First-principles data

At the MACE-MPA-0 (machine-learned potential) level, HfZr3Se8 (space group P-4m2) shows a volume per atom of 24.3 A^3/atom.